DFT results

AlMe3 adsorbed on dried amorphous SiO2, with strained, exposed Si and 1.4 free OH per nm², coverage 0.69 per nm², reacted: split into AlC2H6 (on O) and CH3 (on Si), 1 Al-C bond opened / r2SCAN+rVV10 (remark: this method missed its lab check; one small patch, and a learned potential made the glass; counts from the monomer, though the vapour can be largely dimers; the surface is metastable, as it has a lower form; other products may be lower) / reactive adsorption energy from the gas (negative if exothermic): -3.89 eV
acetylacetone (enol) adsorbed on Si(100)-(2×1), with one OH and one H on each dimer, and every OH on the same side of the row, coverage 0.85 per nm², reacted: 1 of its O on 1 Si, 1 of its C on 1 Si, inserted into a surface bond, and in the surface 1 Si-Si bond opened / RPBE-D3//r2SCAN+rVV10 (remark: not checked against measurements; other products may be lower) / reactive adsorption energy from the gas (negative if exothermic): -0.75 eV